Computed values

Compound	Space group	Case	Method	Remark	Result
cubic Ge₇Ir₃	Im3̄m	Ga at infinite dilution	r2SCAN	it replaces Ge; with a chemical potential of 0.0 eV for the replaced atom	heat of solution from its element -0.69 eV
cubic manganese	I4̄3m	Sb at infinite dilution	r2SCAN	it replaces Mn	heat of solution from its element -0.15 eV; change of volume 3.6 Å³ per solute atom